Computed values

ReSr2O4(001) slab (I4/mmm) by DFT-r2SCAN -> specific surface energy 0.84 J/m^2
AlCo5Si2(001) slab (Immm) by DFT-r2SCAN -> specific surface energy 1.99 J/m^2
CoCa4N4(120) slab (I4/m) by DFT-r2SCAN (remark: perhaps lowered by a distortion) -> specific surface energy 0.52 J/m^2
TaBiCl8(001) slab (C2/c) by r2SCAN+rVV10 -> specific surface energy 0.16 J/m^2
Mn4Y2C5(20-3) slab (C2/m) by DFT-r2SCAN -> specific surface energy 1.58 J/m^2
Cs8CrO5N9F(10-1) slab (P1), spin polarization neglected by r2SCAN+rVV10 (remark: perhaps lowered by a distortion) -> specific surface energy 0.24 J/m^2
ZnCo2Ge(10-11) slab (P-6m2) by DFT-r2SCAN -> specific surface energy 1.14 J/m^2
MnLiAs(102) slab (P4/nmm) by DFT-r2SCAN -> specific surface energy 0.71 J/m^2
GaMnAs2(103) slab (I-42d) by DFT-r2SCAN -> specific surface energy 0.72 J/m^2
Na5LiB6O12 (P1), (010) surface by DFT-r2SCAN -> specific surface energy 0.61 J/m^2
GaFe3TiHf(10-17) slab (R3m) by DFT-r2SCAN -> specific surface energy 2.38 J/m^2
Mn3PdF8 (R-3), (10-11) surface by r2SCAN+U -> specific surface energy 0.72 J/m^2
ZnGa2S4 (Fd-3m), (210) surface by DFT-PBEsol -> specific surface energy 0.47 J/m^2
W3IrYO12(10-14) slab (R-3) by DFT-r2SCAN (remark: perhaps lowered by a distortion) -> specific surface energy 0.74 J/m^2
BeNi(201) slab (P2_13), spin polarization neglected by DFT-r2SCAN -> specific surface energy 2.55 J/m^2
TlKBr4(021) slab (P2_12_12_1) by r2SCAN+rVV10 -> specific surface energy 0.19 J/m^2
CuPtTa(001) slab (Pnma) by DFT-r2SCAN -> specific surface energy 2.31 J/m^2
ordered Hg0.5Zn0.5O(11-20) slab (R-3m) by DFT-r2SCAN -> specific surface energy 0.53 J/m^2
Cs6BaCl8 (Fm-3m), (110) surface by DFT-r2SCAN -> specific surface energy 0.23 J/m^2
PtMg(111) slab (P2_13) by DFT-r2SCAN -> specific surface energy 1.41 J/m^2
Al4CuNi3(103) slab (P4/mmm), spin polarization neglected by DFT-r2SCAN -> specific surface energy 1.81 J/m^2
Co2Fe5(10-10) slab (R-3m) by DFT-r2SCAN -> specific surface energy 2.86 J/m^2
ordered AgThNTe0.5Se0.5(106) slab (P4/nmm) by DFT-r2SCAN (remark: may be polar) -> specific surface energy 0.85 J/m^2
Al2MnNiO6(11-23) slab (R3) by DFT-r2SCAN -> specific surface energy 1.76 J/m^2
CaFeSnP3O12(11-26) slab (R3c) by r2SCAN+U (remark: perhaps lowered by a distortion) -> specific surface energy 0.93 J/m^2
Fe6Mn2Ta(11-20) slab (R-3) by DFT-r2SCAN -> specific surface energy 2.46 J/m^2
Pd6Fe2B(100) slab (Fm-3m) by DFT-r2SCAN -> specific surface energy 1.70 J/m^2
YNdCa2Li2F12(131) slab (C2) by DFT-r2SCAN -> specific surface energy 0.47 J/m^2
Mn3VNb2(10-14) slab (R-3m) by DFT-r2SCAN -> specific surface energy 2.52 J/m^2
Be3Zr2O7 (P-421m), (201) surface by DFT-r2SCAN -> specific surface energy 1.36 J/m^2
GaMn2Li2Te5(10-2) slab (P1) by DFT-r2SCAN -> specific surface energy 0.36 J/m^2
Al4Be15O21(010) slab (Cm) by DFT-r2SCAN -> specific surface energy 1.59 J/m^2